Calculated properties

1. HCl-mediated In–P bond scission in the InP model cluster InCl₂(H₂O)-PH₂ in water, via initial addition of the incoming ligand to the metal, 1 M etchant as a preformed complex, 3 added explicit waters: LC-ωPBE-D3(BJ)/SMD//B3LYP-D4 (remark: this method missed its lab check; includes the metal's uptake of water; the metal may hold too few waters) ΔG(separated reactants → reactant complex) at 25 °C 15.7 kJ/mol, Gibbs energy of activation Δ‡G for TS1 measured from the isolated reactants (formation of the In-Cl bond, 25 °C) 25.7 kJ/mol, ΔG(INT1) at 25 °C relative to separated reactants (scissile bond intact, incoming non-water ligand coordinated to the metal) -18.3 kJ/mol, relative Gibbs energy of TS2 (hydrogen transfer, 25 °C, separated reactants as zero) 16.8 kJ/mol, ΔG(separated reactants → Int2) at 25 °C, with the bond still intact and a new ligand other than water on the metal -38.8 kJ/mol, G_rel of the 3rd TS (In-P bond-breaking step, T = 25 °C, zero at isolated reactants) -18.1 kJ/mol
2. Si-N bond breaking by aqueous N(CH₃)₄⁺/OH⁻ etchant in the Si nitride model cluster SiF₃-N(SiH₃)₂, 3 extra explicit H2O, [preassociated etchant] = 1 M, associative mechanism: r2SCAN-D4/SMD//B3LYP-D4 (remark: this method missed its lab check) ΔG(separated reactants → reactant complex) at 25 °C 24.5 kJ/mol, ΔG(INT) vs. separated reactants (adduct, 25 °C) -79.9 kJ/mol, Gibbs free energy of TS2 (Si–N bond cleavage with 2 H transfers) relative to the separated reactants at 25 °C -9.3 kJ/mol, relative free energy of the product complex (PC) at 25 °C, with the sum of the isolated reactants set to zero -103.9 kJ/mol